According to DFT-PBE, the (111) surface of YMo2 in Fd-3m (another cut) has a surface formation energy of 1.9 J/m2.

According to DFT-PBE, the (010) facet of BPd2 in No. 58 has a surface formation energy of 1.5 J/m2.

According to r2SCAN+rVV10, the (110) surface of Ra3SbN in Pm-3m (another cut) has a surface formation energy of 0.8 J/m2.

According to DFT-PBE, the (210) facet of thorium monotelluride in No. 221 has a surface formation energy of 0.9 J/m2.

At the DFT-PBE level, the (10-13) facet of AuSiY in No. 186 shows a surface formation energy of 1.2 J/m2.

According to r2SCAN+rVV10, the (111) facet of InPS4 in No. 12 has a surface formation energy of 0.2 J/m2.

According to r2SCAN+rVV10, the (100) facet of Cl7InPd in No. 21 has a surface formation energy of 0.2 J/m2.

At the r2SCAN+rVV10 level, the (0001) facet of CdCuI3 in No. 162 shows a surface formation energy of 0.1 J/m2.